{"formula": "VRuPd2", "sg": "P4/mmm", "xc": "PET-OMat-S (machine-learned potential)", "elastic constant C44 [GPa]": 137.7, "Poisson's ratio (Hill average)": 0.276, "longitudinal speed of sound in a polycrystal [km/s]": 5.834, "transverse speed of sound in a polycrystal [km/s]": 3.244, "elastic Debye temperature [K]": 443.8}